- Ge_Si at the GaP/Si(001) heterointerface, 1.69×10¹⁴ per cm²: r²SCAN segregation energy (from the interior of Si) -0.04 eV, shift of the band offsets (GaP less Si) -0.01 eV
- P in place of Si at the interface of IrSi(001) on Si(111), 1.3×10¹⁴ per cm²: r²SCAN (remark: the contact is strongly strained; the reference site may not be converged; an idealized interface; this method failed its lab check) segregation energy (from the interior of Si) -0.66 eV, segregation energy (from the interior of IrSi) -0.65 eV, partition energy (inside IrSi less inside Si) -0.01 eV
- Cl in an interfacial interstitial site of the Ge-on-Si(001) heterostructure, 1.69×10¹⁴ per cm²: HSE06 (remark: another sort of site lies lower) segregation energy (from the interior of Si) -0.03 eV
- sulfur substituting for silicon at the Al(001)/Si(001) interface, 0.42×10¹⁴ per cm²: r²SCAN (remark: the contact is strongly strained; the reference site may not be converged; an idealized interface; this method failed its lab check) segregation energy (from the interior of Si) -2.72 eV
- O-for-N substitution at the Pt/GaN interface, Pt(311) on GaN(10-10), 2.02×10¹⁴ per cm²: r²SCAN (remark: the reference site may not be converged; a lone dopant may differ; an idealized interface; this method failed its lab check on Si and Ge) segregation energy (from the interior of GaN) -1.72 eV
- In in place of Si at the interface of NiSi(101) on Si(111), 0.97×10¹⁴ per cm²: r²SCAN (remark: an idealized interface; this method failed its lab check) segregation energy (from the interior of Si) -1.49 eV, segregation energy (from the interior of NiSi) -1.14 eV, shift of the electron barrier (doped less clean) 0.06 eV
- Sb in place of Ge or Si at the interface of SiO2 on Si0.5Ge0.5(001), 1.62×10¹⁴ per cm²: HSE06 (remark: a nearly equal site gives another shift; an idealized interface; this method failed its lab check) segregation energy (from the interior of Si0.5Ge0.5) 0.15 eV
- N substituting for Ge or Si at the interface of Ge grown on Si<sub>0.25</sub>Ge<sub>0.75</sub>(001), 0.79×10¹⁴ per cm²: r²SCAN (remark: another sort of site lies lower; the alloy is an ordered stand-in) segregation energy (from the interior of Si0.25Ge0.75) -0.02 eV, segregation energy (from the interior of Ge) -0.12 eV
- As substituting for Si at the type-B NiSi<sub>2</sub>(111)/Si(111) interface, 1.95×10¹⁴ per cm²: r²SCAN (remark: an idealized interface; this method failed its lab check) segregation energy (from the interior of Si) -0.50 eV, segregation energy (from the interior of NiSi2) -0.98 eV, partition energy (inside NiSi2 less inside Si) 0.48 eV, shift of the electron barrier (doped less clean) -0.59 eV
- Pt substituting for Ti at the C54-TiSi<sub>2</sub>(311)/Si(111) interface, 1.3×10¹⁴ per cm²: r²SCAN (remark: another sort of site lies lower; the contact is strongly strained; an idealized interface; this method failed its lab check) segregation energy (from the interior of C54-TiSi2) -1.57 eV
- interstitial H at the Pt(311)/GaN(10-10) interface, 0.67×10¹⁴ per cm²: r²SCAN (remark: the contact is strongly strained; the reference site may not be converged; an idealized interface; this method failed its lab check on Si and Ge) segregation energy (from the interior of GaN) -2.60 eV, segregation energy (from the interior of Pt) -1.69 eV
- interstitial H at the type-A CoSi<sub>2</sub>(111)/Si(111) interface, 0.65×10¹⁴ per cm²: r²SCAN (remark: the contact is strongly strained; an idealized interface; this method failed its lab check) segregation energy (from the interior of Si) -0.87 eV, segregation energy (from the interior of CoSi2) -0.08 eV